r2SCAN+rVV10 predicts that Zn2TeSe (P3m1) has a Pugh's ratio B/G of 2.22, a longitudinal sound velocity of 4.10 km s⁻¹, a transverse elastic wave velocity vt of 2.18 km s⁻¹, an average sound velocity of 2.43 km s⁻¹, a Debye temp. of 247 K and an amorphous limit of the lattice thermal conductivity of 0.55 W/(m·K). r2SCAN+rVV10 gives Bi2ZnF12 (P-1) a Pugh's ratio B/G of 1.54, a longitudinal sound velocity of 3.00 km s⁻¹, a transverse elastic wave velocity vt of 1.77 km s⁻¹, an average sound velocity of 1.96 km s⁻¹, a Debye temp. of 246 K and an amorphous limit of the lattice thermal conductivity of 0.65 W/(m·K). Measurements on Tl2SnTe5 (phase not stated) find a Debye temperature of 160 K. r2SCAN+rVV10 gives Tl2SnTe5 (I4/mcm) a Pugh's ratio B/G of 1.97, a longitudinal sound velocity of 2.49 km s⁻¹, a transverse elastic wave velocity vt of 1.37 km s⁻¹, an average sound velocity of 1.52 km s⁻¹, a Debye temp. of 141 K and an amorphous limit of the lattice thermal conductivity of 0.28 W/(m·K). r2SCAN+rVV10 predicts that La4SiSbSe2 (P2/m) (remark: metallic, and in good metals electrons carry most of the heat) has a Pugh's ratio B/G of 1.74, a longitudinal sound velocity of 4.41 km s⁻¹, a transverse elastic wave velocity vt of 2.51 km s⁻¹, an average sound velocity of 2.79 km s⁻¹, a Debye temp. of 266 K and an amorphous limit of the lattice thermal conductivity of 0.54 W/(m·K). r2SCAN+U predicts that Mn2AsPO7 (Cm) has a Pugh's ratio B/G of 2.46, a longitudinal sound velocity of 6.42 km s⁻¹, a transverse elastic wave velocity vt of 3.30 km s⁻¹, an average sound velocity of 3.69 km s⁻¹, a Debye temp. of 479 K and an amorphous limit of the lattice thermal conductivity of 1.4 W/(m·K). r2SCAN gives Mn6CN2 (P-31m) (remark: metallic, and in good metals electrons carry most of the heat) a Pugh's ratio B/G of 1.07, a longitudinal sound velocity of 5.79 km s⁻¹, a transverse elastic wave velocity vt of 3.73 km s⁻¹, an average sound velocity of 4.10 km s⁻¹, a Debye temp. of 549 K and an amorphous limit of the lattice thermal conductivity of 1.5 W/(m·K). r2SCAN+U predicts that CaTiW(PO4)3 (Cc) has a Pugh's ratio B/G of 3.13, a longitudinal sound velocity of 7.10 km s⁻¹, a transverse elastic wave velocity vt of 3.36 km s⁻¹, an average sound velocity of 3.78 km s⁻¹, a Debye temp. of 475 K and an amorphous limit of the lattice thermal conductivity of 1.4 W/(m·K). r2SCAN predicts that AgIrSbO6 (P-31c) has a Pugh's ratio B/G of 2.94, a longitudinal sound velocity of 4.11 km s⁻¹, a transverse elastic wave velocity vt of 1.99 km s⁻¹, an average sound velocity of 2.24 km s⁻¹, a Debye temp. of 286 K and an amorphous limit of the lattice thermal conductivity of 0.83 W/(m·K).